Crystal & System & Functional & Remark & Result \\
\hline
Si(001)-(2×1)-Cl surface & reaction SiH4(g) + Cl* → SiH3* + HCl(g) (exchange with a surface group; the two bonds swap partners) at a surface Ge atom next to Si, surface supercell of 2.36 nm² & ωB97M-V//r2SCAN+rVV10 & not checked against measurements; includes a rearrangement after desorption; other bonds change too & desorption energy E$_{des}$ (gaseous product) -0.07 eV \\
a-SiO$_2$ with 4.1 OH/nm² & etch step (*O)3Si(OH) + HF(g) + H2O(g) → (*O)2SiF(OH) + *OH + H2O(g) (HF breaking the Si-O back bond, with H2O as the proton's relay), initial d(Si–O) = 1.59, 1.61, 1.64, 1.65 Å at one Si site, 1.45 nm² supercell & ωB97M-V//r2SCAN+rVV10 with a CCSD(T) cluster correction & not checked against measurements; a better way to the gas may need less; one patch of a glass that a learned potential made; one site of one small amorphous model; the surface is metastable, as it has a lower form & desorption energy of the product molecule 0.72 eV \\
a-Si$_3$N$_4$ with an areal density of 4.3 per nm² for NH$_2$ and 4.3 per nm² for NH & reaction Mo(C6H6)2 → Mo(C6H6)* + C6H6, supercell area of 1.16 nm² & optB88-vdW//r2SCAN+rVV10 & not checked against measurements; its edge-sharing tetrahedra may be unusually reactive; one patch of a glass that a learned potential made; the slab has a lower form & desorption energy E$_{des}$ of the gas-phase product 0.62 eV \\
Cl-covered Si(001)-2×1 & reaction SiH4(g) + Cl* → H* + SiH3Cl(g) (exchange with a surface group; the two bonds swap partners) at a surface Si atom, 2.36 nm² cell & HSE06-D3(BJ)//r2SCAN+rVV10 & not checked against measurements; includes a rearrangement after desorption & desorption energy E$_{des}$ (gaseous product) 0.02 eV \\
bare amorphous HfO2 & etch step *OH + *OH → *O + H2O(g) (H2O forming from OH and a neighbouring OH; once the site has reacted with 2 HBr), 1.19 nm² cell & ωB97M-V//r2SCAN+rVV10 & not checked against measurements; one patch of a glass that a learned potential made & desorption energy of the product molecule 1.15 eV \\